DFT results

Compound	Space group	Functional	Remark	ΔE_mix vs. Im-3m Nb and Im-3m W [meV/atom]
Nb3W	Fm-3m, No. 225	DFT (PBE)	doubtful: it includes the strain energy of another functional's geometry	-24.51